Calculated properties

| Formula | Symmetry | System | Method | Remark | Result |
|---|---|---|---|---|---|
| rhombohedral perovskite LAO | - | La interstitial (La(i)) | r2SCAN with HSE06 band edges | - | E_ZPL (hole capture, initial charge +2) 3.97 eV; reorganisation energy λ for hole capture by a centre of charge +2 0.36 eV; ⟨ħω⟩ (h⁺ capture, initial q = +2) 80 meV; lower bound on the Huang–Rhys factor S for hole capture in charge state +2 4.5; classical barrier height Eb for nonradiative h⁺ capture at q = +2 9.20 eV; Eem (radiative h⁺ capture, initial charge +2) 3.62 eV |
| ErBi2O4Cl | P4/mmm | Sn on Bi's site | r2SCAN with HSE06 band edges | - | E_ZPL (hole capture, initial charge -1) 1.73 eV; reorganisation energy λ for hole capture by a centre of charge -1 0.87 eV; ⟨ħω⟩ (h⁺ capture, initial q = -1) 41 meV; lower bound on the Huang–Rhys factor S for hole capture in charge state -1 21.1; classical barrier height Eb for nonradiative h⁺ capture at q = -1 0.21 eV; Eem (radiative h⁺ capture, initial charge -1) 0.85 eV |
| Ca5SeS4 | C2/m | vacant S site (Va(S)), site 4i at 0.4 0 0.1 | r2SCAN with HSE06 band edges | further charges may be stable | zero-phonon line energy E_ZPL for capture of an electron by the defect with charge +2 1.68 eV; relaxation energy for electron capture in charge state +2 0.54 eV; mean phonon energy of the q → q − 1 electron-capture transition with q = +2 28 meV; lower-bound Huang-Rhys factor for capture of an electron by the defect with charge +2 19.5; classical nonradiative multiphonon (NMP) barrier for electron capture in charge state +2 0.60 eV; luminescence band maximum for radiative capture of an electron by the defect with charge +2 1.14 eV |
| La3AlO6 | Cmc21 | Zr on La's site, site 8b at 0.19 0.39 0.04 | r2SCAN with HSE06 band edges | - | E_ZPL (hole capture, initial charge 0) 4.95 eV; reorganisation energy λ for hole capture by a centre of charge 0 1.13 eV; ⟨ħω⟩ (h⁺ capture, initial q = 0) 57 meV; lower bound on the Huang–Rhys factor S for hole capture in charge state 0 19.9; classical barrier height Eb for nonradiative h⁺ capture at q = 0 3.25 eV; Eem (radiative h⁺ capture, initial charge 0) 3.83 eV |
| ScIn(BO3)2 | R-3 | In vacancy | r2SCAN with HSE06 band edges | further charges may be stable | zero-phonon line energy E_ZPL for capture of an electron by the defect with charge -2 3.75 eV; relaxation energy for electron capture in charge state -2 1.38 eV; mean phonon energy of the q → q − 1 electron-capture transition with q = -2 89 meV; lower-bound Huang-Rhys factor for capture of an electron by the defect with charge -2 15.5; classical nonradiative multiphonon (NMP) barrier for electron capture in charge state -2 1.01 eV; luminescence band maximum for radiative capture of an electron by the defect with charge -2 2.36 eV |
| YScO3 | Ibca | Mg on Y's site, site 8e at 0 0.25 0.04 | r2SCAN with HSE06 band edges | further charges may be stable | zero-phonon line energy E_ZPL for capture of an electron by the defect with charge 0 4.37 eV; relaxation energy for electron capture in charge state 0 1.24 eV; mean phonon energy of the q → q − 1 electron-capture transition with q = 0 53 meV; lower-bound Huang-Rhys factor for capture of an electron by the defect with charge 0 23.5; classical nonradiative multiphonon (NMP) barrier for electron capture in charge state 0 1.97 eV; luminescence band maximum for radiative capture of an electron by the defect with charge 0 3.13 eV |
| scandium oxychloride (ScOCl) | Pmmn | vacant O site (Va(O)) | r2SCAN+rVV10 with HSE06 band edges | - | zero-phonon line energy E_ZPL for capture of an electron by the defect with charge +2 3.25 eV; relaxation energy for electron capture in charge state +2 0.99 eV; mean phonon energy of the q → q − 1 electron-capture transition with q = +2 50 meV; lower-bound Huang-Rhys factor for capture of an electron by the defect with charge +2 19.8; classical nonradiative multiphonon (NMP) barrier for electron capture in charge state +2 1.29 eV; luminescence band maximum for radiative capture of an electron by the defect with charge +2 2.26 eV |
| lead bromide iodide (PbIBr) | Pnma | Pb interstitial (Pb(i)) | r2SCAN+rVV10 with HSE06 band edges | further charges may be stable | E_ZPL (hole capture, initial charge 0) 2.14 eV; reorganisation energy λ for hole capture by a centre of charge 0 0.44 eV; ⟨ħω⟩ (h⁺ capture, initial q = 0) 11 meV; lower bound on the Huang–Rhys factor S for hole capture in charge state 0 39.1; classical barrier height Eb for nonradiative h⁺ capture at q = 0 1.67 eV; Eem (radiative h⁺ capture, initial charge 0) 1.71 eV |
| Mg2GaSbN4 | Pmn21 | C on the N site (C(N)), site 4b at 0.25 0.18 0.61 | r2SCAN with HSE06 band edges | - | E_ZPL (hole capture, initial charge -1) 1.81 eV; reorganisation energy λ for hole capture by a centre of charge -1 0.50 eV; ⟨ħω⟩ (h⁺ capture, initial q = -1) 56 meV; lower bound on the Huang–Rhys factor S for hole capture in charge state -1 8.8; classical barrier height Eb for nonradiative h⁺ capture at q = -1 0.87 eV; Eem (radiative h⁺ capture, initial charge -1) 1.32 eV |
| 3R-molybdenum sulfide selenide | - | vacant Se site (Va(Se)) | r2SCAN+rVV10 with HSE06 band edges | - | E_ZPL (hole capture, initial charge -1) 0.76 eV; reorganisation energy λ for hole capture by a centre of charge -1 0.09 eV; ⟨ħω⟩ (h⁺ capture, initial q = -1) 24 meV; lower bound on the Huang–Rhys factor S for hole capture in charge state -1 3.7; classical barrier height Eb for nonradiative h⁺ capture at q = -1 1.25 eV; Eem (radiative h⁺ capture, initial charge -1) 0.67 eV |
| wurtzite AlN | P63mc | B on N's site | r2SCAN with HSE06 band edges | - | E_ZPL (hole capture, initial charge -1) 3.01 eV; reorganisation energy λ for hole capture by a centre of charge -1 0.73 eV; ⟨ħω⟩ (h⁺ capture, initial q = -1) 73 meV; lower bound on the Huang–Rhys factor S for hole capture in charge state -1 10.1; classical barrier height Eb for nonradiative h⁺ capture at q = -1 1.76 eV; Eem (radiative h⁺ capture, initial charge -1) 2.28 eV |
| β-Si3N4 | P63/m | interstitial Ag | HSE | - | E_ZPL (hole capture, initial charge 0) 4.51 eV; reorganisation energy λ for hole capture by a centre of charge 0 0.83 eV; ⟨ħω⟩ (h⁺ capture, initial q = 0) 77 meV; lower bound on the Huang–Rhys factor S for hole capture in charge state 0 10.7; classical barrier height Eb for nonradiative h⁺ capture at q = 0 4.11 eV; Eem (radiative h⁺ capture, initial charge 0) 3.69 eV |
| KHfS2F | P21/m | Al on the Hf site (Al(Hf)) | r2SCAN with HSE06 band edges | further charges may be stable | zero-phonon line energy E_ZPL for capture of an electron by the defect with charge 0 1.78 eV; relaxation energy for electron capture in charge state 0 0.90 eV; mean phonon energy of the q → q − 1 electron-capture transition with q = 0 29 meV; lower-bound Huang-Rhys factor for capture of an electron by the defect with charge 0 31.5; classical nonradiative multiphonon (NMP) barrier for electron capture in charge state 0 0.21 eV; luminescence band maximum for radiative capture of an electron by the defect with charge 0 0.88 eV |
| BABF (BaAl(BO3)F2) | P-62c | vacant F site (Va(F)) | r2SCAN with HSE06 band edges | further charges may be stable | E_ZPL (hole capture, initial charge 0) 6.02 eV; reorganisation energy λ for hole capture by a centre of charge 0 1.86 eV; ⟨ħω⟩ (h⁺ capture, initial q = 0) 61 meV; lower bound on the Huang–Rhys factor S for hole capture in charge state 0 30.7; classical barrier height Eb for nonradiative h⁺ capture at q = 0 2.32 eV; Eem (radiative h⁺ capture, initial charge 0) 4.16 eV |
| RhAs2 | P21/c | O on As's site, site 4e at 0.16 0.13 0.82 | r2SCAN with HSE06 band edges | further charges may be stable | zero-phonon line energy E_ZPL for capture of an electron by the defect with charge +1 0.44 eV; relaxation energy for electron capture in charge state +1 0.22 eV; mean phonon energy of the q → q − 1 electron-capture transition with q = +1 26 meV; lower-bound Huang-Rhys factor for capture of an electron by the defect with charge +1 8.4; classical nonradiative multiphonon (NMP) barrier for electron capture in charge state +1 0.06 eV |
| Cu2CdSnSe2S2 | C2 | Sb on the Sn site (Sb(Sn)) | r2SCAN with HSE06 band edges | - | E_ZPL (hole capture, initial charge 0) 0.64 eV; reorganisation energy λ for hole capture by a centre of charge 0 0.16 eV; ⟨ħω⟩ (h⁺ capture, initial q = 0) 21 meV; lower bound on the Huang–Rhys factor S for hole capture in charge state 0 7.5; classical barrier height Eb for nonradiative h⁺ capture at q = 0 0.37 eV; Eem (radiative h⁺ capture, initial charge 0) 0.48 eV |
| sillimanite (Al2SiO5) | - | F on the O site (F(O)), site 4c at 0.0 0.25 0.52 | r2SCAN with HSE06 band edges | - | E_ZPL (hole capture, initial charge -1) 4.87 eV; reorganisation energy λ for hole capture by a centre of charge -1 1.74 eV; ⟨ħω⟩ (h⁺ capture, initial q = -1) 68 meV; lower bound on the Huang–Rhys factor S for hole capture in charge state -1 25.6; classical barrier height Eb for nonradiative h⁺ capture at q = -1 1.41 eV; Eem (radiative h⁺ capture, initial charge -1) 3.13 eV |
| 4H-SiC | P63mc | Mo on Si's site, site 2a at 0 0 0 | HSE | - | zero-phonon line energy E_ZPL for capture of an electron by the defect with charge +1 1.94 eV; relaxation energy for electron capture in charge state +1 0.34 eV; mean phonon energy of the q → q − 1 electron-capture transition with q = +1 95 meV; lower-bound Huang-Rhys factor for capture of an electron by the defect with charge +1 3.6; classical nonradiative multiphonon (NMP) barrier for electron capture in charge state +1 1.86 eV; luminescence band maximum for radiative capture of an electron by the defect with charge +1 1.60 eV |
| K4Er3ScO8 | R-3m | F on the O site (F(O)), site 18h at 0.16 0.84 0.56 | r2SCAN with HSE06 band edges | further charges may be stable | E_ZPL (hole capture, initial charge 0) 4.76 eV; reorganisation energy λ for hole capture by a centre of charge 0 1.23 eV; ⟨ħω⟩ (h⁺ capture, initial q = 0) 55 meV; lower bound on the Huang–Rhys factor S for hole capture in charge state 0 22.5; classical barrier height Eb for nonradiative h⁺ capture at q = 0 2.54 eV; Eem (radiative h⁺ capture, initial charge 0) 3.53 eV |
| 2H-MoS2 | P63/mmc | Zn on Mo's site | HSE | further charges may be stable | E_ZPL (hole capture, initial charge -2) 1.15 eV; reorganisation energy λ for hole capture by a centre of charge -2 0.03 eV; Eem (radiative h⁺ capture, initial charge -2) 1.13 eV; full width at half maximum of the emission band at 300 K for hole capture at charge -2 0.09 eV |
| Ag2SnTeS2 | Imm2 | Sb on the Sn site (Sb(Sn)) | r2SCAN+rVV10 with HSE06 band edges | - | zero-phonon line energy E_ZPL for capture of an electron by the defect with charge +1 0.51 eV; relaxation energy for electron capture in charge state +1 0.23 eV; mean phonon energy of the q → q − 1 electron-capture transition with q = +1 24 meV; lower-bound Huang-Rhys factor for capture of an electron by the defect with charge +1 9.6; classical nonradiative multiphonon (NMP) barrier for electron capture in charge state +1 0.09 eV; luminescence band maximum for radiative capture of an electron by the defect with charge +1 0.28 eV |
| C8H14ClGaN6S2 | P-1 | vacant N site (Va(N)), site 2i at 0.2 0.93 0.91 | r2SCAN+rVV10 with HSE06 band edges | - | zero-phonon line energy E_ZPL for capture of an electron by the defect with charge +1 1.64 eV; relaxation energy for electron capture in charge state +1 0.33 eV; mean phonon energy of the q → q − 1 electron-capture transition with q = +1 135 meV; classical nonradiative multiphonon (NMP) barrier for electron capture in charge state +1 1.28 eV; luminescence band maximum for radiative capture of an electron by the defect with charge +1 1.30 eV; emission linewidth at 300 K for electron capture by the +1 charge state 0.50 eV |
| NaBa4Sb3O12 | Im-3m | Si on Sb's site | r2SCAN with HSE06 band edges | further charges may be stable | zero-phonon line energy E_ZPL for capture of an electron by the defect with charge 0 2.20 eV; relaxation energy for electron capture in charge state 0 1.43 eV; mean phonon energy of the q → q − 1 electron-capture transition with q = 0 51 meV; lower-bound Huang-Rhys factor for capture of an electron by the defect with charge 0 27.8; classical nonradiative multiphonon (NMP) barrier for electron capture in charge state 0 0.10 eV; luminescence band maximum for radiative capture of an electron by the defect with charge 0 0.77 eV |
| La3AgO6 | P2/m | O interstitial (O(i)) | r2SCAN with HSE06 band edges | - | zero-phonon line energy E_ZPL for capture of an electron by the defect with charge +1 1.42 eV; relaxation energy for electron capture in charge state +1 1.03 eV; mean phonon energy of the q → q − 1 electron-capture transition with q = +1 45 meV; lower-bound Huang-Rhys factor for capture of an electron by the defect with charge +1 22.7; classical nonradiative multiphonon (NMP) barrier for electron capture in charge state +1 0.04 eV |